First-principles data

SiO2(0001) (α-quartz, 9.7 geminal SiOH/nm²), etch step (*O)SiF3 + CH3F(g) → *OCH3 + SiF4(g) (CH3F breaking the last Si-O back bond; once the site has reacted with 1 HF), in-plane cell area of 1.44 nm² by RPBE//r2SCAN+rVV10 (remark: r2SCAN+rVV10 missed its lab check on barriers; other bonds change too) => activation barrier (from the adsorbed state) 4.65 eV, transition-state energy (relative to the separated reactants) 4.61 eV, reverse barrier (from the adsorbed products) 4.57 eV
hexagonal N1 Nb1 [P-6m2], Mn impurity, element-rich limits at μ_i = μ_i(pure element) or where a vacancy formation energy reaches zero, other compounds neglected by PBEsol on r2SCAN geometries (remark: not checked against measurements) => equilibrium activation energy of diffusion as an interstitial, from its most stable site (Nb-rich) 7.15 eV, equilibrium activation energy of diffusion as an interstitial, from its most stable site (N-rich) 9.81 eV
cubic Cd1 Se1 [F-43m], cleavage along the (110) plane, cleaved between atomic layers 2.17 Å apart, each surface terminated by both Cd and Se by r2SCAN => traction (at a rigid opening of 0.15 Å) 4.51 GPa, traction (at a rigid opening of 0.3 Å) 7.02 GPa, traction (at a rigid opening of 0.45 Å) 8.17 GPa, traction (at a rigid opening of 0.6 Å) 8.39 GPa, traction (at a rigid opening of 0.8 Å) 7.84 GPa, traction (at a rigid opening of 1.05 Å) 6.52 GPa
NH3 on the (100) surface of rhodium by RPBE//rev-vdW-DF2 (remark: the same calculation in rev-vdW-DF2 missed its lab check) => adsorption energy (negative if bound) -0.64 eV